Simulation summary

According to r²SCAN, YCoSn2 (space group P-1) has a states at the Fermi level per eV per atom of its element (Y 4d) of 0.30, a states at the Fermi level per eV per atom of its element (Co 3d) of 0.45, a states at the Fermi level per eV per atom of its element (Sn 5s) of 0.016 and a states at the Fermi level per eV per atom of its element (Sn 5p) of 0.17.
At the r2SCAN+rVV10 level, ordered Mg0.5Hg0.5SnP2 (space group I-4) shows an electron density of states mass of 0.097 m_e, an effective density of conduction states at 300 K of 7.5e+17 per cm³, a distance to the next conduction band of 0.87 eV, a hole mass of 0.52 m_e, a hole density of states mass of 1.3 m_e and an effective density of valence states at 300 K of 3.9e+19 per cm³.
According to r²SCAN, ScTaNi2Pt4 (space group Pmm2) has a bulk modulus of 218 GPa.
At the r²SCAN level, MoRu3 (space group Imm2) shows a mean Bader basin volume (Mo) of 12.9 Å³ and a mean Bader basin volume (Ru) of 14.3 Å³.
At the r2SCAN+rVV10 level, RbHgPuS3 (space group Cmcm) shows a volume of 27.4 Å³/atom.
According to r2SCAN+rVV10, C10H16N2O8Pd (space group P1) has a mean Bader charge (N) of -1.09 e, a mean Bader charge (H) of 0.24 e, a mean Bader charge (Pd) of 0.84 e, a mean Bader charge (C) of 0.73 e and a mean Bader charge (O) of -1.23 e.
At the r²SCAN level, RbThTcN4 (space group P21/m) shows an electron mass (at 13° from [10−1]) of 1.2 m_e, an electron mass (along b) of 1.5 m_e and an electron mass (along [101]) of 3.5 m_e.
At the r²SCAN level, Pd2AlSn4 (space group R-3m) shows a reflectance (450 nm) of 68 %, a reflectance (550 nm) of 71 %, a reflectance (633 nm) of 68 % and a reflectance (650 nm) of 66 %.
According to r²SCAN, NaMoO2(PO4) (space group P2_1/c) has an energy above hull of 0.0 meV/atom, a cohesive energy of 5.30 eV/atom and a density of 3.55 g/cm³.
At the HSE06 level, Rb2KMoO4 (space group C2) shows a computed band gap of 1.97 eV.
According to r2SCAN+rVV10, Rb3Sr2US6 (space group C2/m) has an energy above hull of 0.0 meV/atom, a cohesive energy of 4.50 eV/atom, a density of 4.06 g/cm³ and a formation energy with spin-orbit coupling of -1.942 eV/atom.
At the r2SCAN+rVV10 level, C6H12ClNO3 (space group P2_1) shows a mean Bader basin volume (C) of 7.0 Å³, a mean Bader basin volume (H) of 4.9 Å³, a mean Bader basin volume (O) of 15.7 Å³, a mean Bader basin volume (N) of 12.8 Å³ and a mean Bader basin volume (Cl) of 32.5 Å³.
According to r2SCAN+U, BiCoO(AsO4) (space group P-1) has a bulk over shear modulus of 2.18, a longitudinal sound speed of 4.12 km/s, a transverse sound speed of 2.20 km/s, a mean sound speed of 2.46 km/s, a Debye temperature of 308 K and a minimum lattice thermal conductivity of 0.84 W/(m K).
At the r2SCAN+rVV10 level, Cs2ReI2Br4 (space group I4/mmm) shows an electron density of states mass of 5.8 m_e, an effective density of conduction states at 300 K of 3.5e+20 per cm³, a distance to the next conduction band of its spin of 0.00 eV, a hole mass of 2.5 m_e, a hole density of states mass of 3.9 m_e and an effective density of valence states at 300 K of 2e+20 per cm³.
According to r2SCAN+U, CeGdAl2O6 (space group Imm2) has a mean Bader basin volume (Ce) of 15.8 Å³, a mean Bader basin volume (Gd) of 13.9 Å³, a mean Bader basin volume (Al) of 3.1 Å³ and a mean Bader basin volume (O) of 11.6 Å³.
According to r2SCAN+U, CaFeInO4 (space group Cmcm) has an energy above hull of 128 meV/atom and a density of 4.65 g/cm³.
At the r²SCAN level, sodium hexatitanate (space group C2/m) shows a field gradient Vzz (Na) of 1.16 ×10²¹ V/m², a field gradient's asymmetry (Na) of 0.70, a quadrupole coupling size (Na) of 2.91 MHz and a highest NQR line (Na) of 1.57 MHz.
According to r2SCAN+rVV10, K3U2ZrS6 (space group C2/m) has a net magnetic moment of 0.00 μB/atom.
At the r²SCAN level, Ni9Zn2Al (space group P4/mmm) shows an elastic constant (C11) of 252 GPa, an elastic constant (C12) of 169 GPa, an elastic constant (C13) of 167 GPa, an elastic constant (C33) of 253 GPa, an elastic constant (C44) of 134 GPa and an elastic constant (C66) of 134 GPa.
According to r²SCAN, ScNi3 (space group P6_3/mmc) has a field gradient Vzz (Sc) of -0.17 ×10²¹ V/m², a field gradient's asymmetry (Sc) of 0.00, a quadrupole coupling size (Sc) of 0.921 MHz, a highest NQR line (Sc) of 0.197 MHz, a field gradient Vzz (Ni) of 1.33 ×10²¹ V/m² and a field gradient's asymmetry (Ni) of 0.93.
At the r²SCAN level, NiPt14Sb (space group Cmmm) shows a net magnetic moment of 0.00 μB/atom.
At the r2SCAN+U level, Sr2FeO3 (space group Immm) shows a hole mass (along b) of 0.67 m_e and a hole mass (along c) of 6.0 m_e.
At the r²SCAN level, V4Mo3Pt (space group P4/mmm) shows a field gradient Vzz (V) of 0.90 ×10²¹ V/m², a field gradient's asymmetry (V) of 0.94, a quadrupole coupling size (V) of 1.13 MHz and a highest NQR line (V) of 0.219 MHz.
At the r²SCAN level, Mn2CoPd (space group P4/mmm) shows a colour CIELAB (L*) of 73, a colour CIELAB (a*) of 3, a colour CIELAB (b*) of -2 and a colour CIELAB (C*) of 4.
According to HSE06, Ba2TbTaO6 (space group Fm-3m) (remark: 4f levels left out) has a computed least direct gap of 4.96 eV, a computed band gap with spin-orbit coupling of 4.85 eV and a computed least direct gap with spin-orbit coupling of 4.85 eV.
At the r2SCAN+U+rVV10 level, LiCo(CO3)2·4H2O (space group Cc) shows an energy above hull of 29 meV/atom and a density of 1.96 g/cm³.
According to r2SCAN+rVV10 shifted to the HSE06 gap, CeAg2Br8 (space group C2/m) has a refractive index at 589 nm (along b) of 2.12, a refractive index at 589 nm (at 20° from a) of 2.30 and a refractive index at 589 nm (at 41° from c) of 2.75.
According to r2SCAN+rVV10, CoIn2Te4 (space group I-42m) has an electron density of states mass of 0.76 m_e, an effective density of conduction states at 300 K of 1.6e+19 per cm³, a distance to the next conduction band of its spin of 0.27 eV, a hole mass of 1.0 m_e, a hole density of states mass of 1.5 m_e and an effective density of valence states at 300 K of 4.7e+19 per cm³.
According to r2SCAN shifted to the HSE06 gap, TaIrCuAl (space group F-43m) has a direct absorption at 589 nm of 38 per μm and an efficiency of an ideal solar cell 0.5 μm thick by direct absorption of 9.1 %.
At the r²SCAN level, SrNi4P6 (space group C2/c) shows a r2SCAN gap without the coupling of 0.31 eV.
At the r2SCAN+rVV10 level, Fr2NaYCl6 (space group Fm-3m) shows a nearest neighbours (Y–Cl) of 2.62 Å, a nearest neighbours (Na–Cl) of 2.73 Å and a nearest neighbours (Fr–Cl) of 3.78 Å.
At the r²SCAN level, MgFeGe4 (space group I4/mcm) shows a net magnetic moment of 0.00 μB/atom.